Simulation summary

compound & symmetry & case & method & remark & result \\
\hline
rhombohedral silicon monophosphide & R3m & +2% uniaxial strain along [1-100] & rev-vdW-DF2 & - & energy relative to the unstrained cell 3.986 meV/atom; uniaxial stress, positive in tension 3.116 GPa \\
orthorhombic Si$_2$CSn & Fmm2 & +3.6% biaxial strain in the (001) plane, other dimensions held & r²SCAN & - & energy relative to the unstrained cell 34.74 meV/atom; mean in-plane stress, positive in tension 7.730 GPa \\
NiSi2 & Fm-3m & +3% uniaxial strain along [110], other dimensions held & MACE-MPA-0 (machine-learned potential) & - & energy relative to the unstrained cell 7.955 meV/atom; uniaxial stress, positive in tension 6.053 GPa \\
wurtz-stannite Cu$_2$MgSiS$_4$ & - & -1.2% biaxial strain in the (010) plane & SCAN+rVV10 & - & energy relative to the unstrained cell 2.591 meV/atom; mean in-plane stress, positive in tension -1.645 GPa \\
rhombohedral H$_3$SBr & R3m & +1.5% uniaxial strain along [1-100] & PBEsol+D4 & - & energy relative to the unstrained cell 0.236 meV/atom; uniaxial stress, positive in tension 0.364 GPa \\
AlN & F-43m & +1.5% uniaxial strain along [111] & r²SCAN & - & energy relative to the unstrained cell 3.155 meV/atom; uniaxial stress, positive in tension 6.726 GPa \\
zinc-blende ZnSe & - & +3% uniaxial strain along [001], other dimensions held & r²SCAN & - & energy relative to the unstrained cell 5.620 meV/atom; uniaxial stress, positive in tension 2.611 GPa \\
FeSi-type RuSi & P213 & -0.5% uniaxial strain along [110] & SOGGA11 & - & energy relative to the unstrained cell 0.290 meV/atom; uniaxial stress, positive in tension -1.224 GPa \\
Hf3Si2 & P4/mbm & +1% biaxial strain in the (001) plane & PET-OMat-S (machine-learned potential) & - & energy relative to the unstrained cell 3.157 meV/atom; mean in-plane stress, positive in tension 2.748 GPa \\
La2SeF2Cl2 & R-3m & -1.2% uniaxial strain along [1-100] & r2SCAN+D3(BJ) & - & energy relative to the unstrained cell 1.058 meV/atom; uniaxial stress, positive in tension -1.256 GPa \\
monoclinic ordered Sn$_{0.75}$Ge$_{0.25}$Se & Pm & -0.75% uniaxial strain along [010] & rVV10 & - & energy relative to the unstrained cell 0.208 meV/atom; uniaxial stress, positive in tension -0.328 GPa \\
fct iron platinum & - & +3% uniaxial strain along [100] & r²SCAN & doubtful & energy relative to the unstrained cell 10.33 meV/atom \\
palmierite-type Nb$_2$Ba$_3$O$_8$ & - & -2% biaxial strain in the (10-10) plane & r²SCAN & - & energy relative to the unstrained cell 6.641 meV/atom; mean in-plane stress, positive in tension -3.103 GPa \\
SnSi4Ge2C & Cm & -4.5% biaxial strain in the (001) plane & GFN1-xTB (tight binding) & - & energy relative to the unstrained cell 27.50 meV/atom; mean in-plane stress, positive in tension -4.768 GPa \\
Pb2Sn2Se2TeS & Cm & -1.6% uniaxial strain along [010] & PET-OMAD-S (machine-learned potential) & - & energy relative to the unstrained cell 0.914 meV/atom; uniaxial stress, positive in tension -0.666 GPa \\
hexagonal magnesium carbodiimide & P6$_3$/mmc & +4.5% shear strain between [1-100] and [0001] & MACE-MPA-0 (machine-learned potential) & - & energy relative to the unstrained cell 0.842 meV/atom; shear stress 0.582 GPa \\
BaCa4Te5 & C2/m & -4.5% biaxial strain in the (001) plane, other dimensions held & MACE-MPA-0 (machine-learned potential) & - & energy relative to the unstrained cell 42.15 meV/atom; mean in-plane stress, positive in tension -4.797 GPa \\
rhombohedral barium metatitanate & - & -0.8% biaxial strain in the (11-20) plane & GGA-PBEsol & - & energy relative to the unstrained cell 1.410 meV/atom; mean in-plane stress, positive in tension -2.306 GPa \\
hexagonal ordered Si$_{0.5}$Ge$_{0.5}$ & P6$_3$mc & +1% biaxial strain in the (10-10) plane, other dimensions held & Tersoff (force field) & - & energy relative to the unstrained cell 2.762 meV/atom; mean in-plane stress, positive in tension 2.036 GPa \\
trigonal SnScIO$_6$ & P312 & -1.2% biaxial strain in the (0001) plane & r²SCAN & - & energy relative to the unstrained cell 3.134 meV/atom; mean in-plane stress, positive in tension -2.956 GPa \\
brookite (titanium(IV) oxide) & - & +1.6% uniaxial strain along [001], other dimensions held & GFN1-xTB (tight binding) & - & energy relative to the unstrained cell 1.774 meV/atom; uniaxial stress, positive in tension 3.587 GPa \\
trigonal ordered Mg$_{0.25}$Hg$_{0.75}$S & P3m1 & +4.5% shear strain between [1-100] and [0001] & MACE-MPA-0 (machine-learned potential) & - & energy relative to the unstrained cell 1.997 meV/atom; shear stress 0.552 GPa \\
orthorhombic PdPtTa$_2$ & Cmmm & +1.5% biaxial strain in the (001) plane & LAK & doubtful & energy relative to the unstrained cell 10.39 meV/atom \\
trigonal Ti$_2$HfSiC$_4$ & P3m1 & +0.8% biaxial strain in the (0001) plane & PET-OMat-S+D3(BJ) (machine-learned potential) & - & energy relative to the unstrained cell 0.729 meV/atom; mean in-plane stress, positive in tension 1.104 GPa \\